DFT results

Within r²SCAN+U, Sr2CoMoO6 (space group P21/c) is found to have a minimum molybdenum–oxygen bond distance d_min of 1.92 angstrom, a minimum cobalt–oxygen bond distance d_min of 2.08 angstrom and a minimum strontium–oxygen bond distance d_min of 2.54 angstrom.
AuSn2Te (space group R-3m) was studied in r²SCAN+rVV10, where its minimum gold–tin bond distance d_min equals 2.82 angstrom and its minimum tin–tellurium bond distance d_min equals 3.13 angstrom.